Simulation summary

- VCuAl, (001) film, about 8 Å thick, with Mn for the outermost Cu: DFT (PBEsol) average nearest-neighbor distance 2.561 Å, geometric thickness (center to center of the outermost atoms) 7.277 Å, substituent–host NN distance in the slab 2.618 Å